Calculations on Ag-substituted Al(111) with 25% Ag in the first atomic layer with RPBE (remark: the added element's arrangement is assumed) yield an electron work function of 3.95 eV.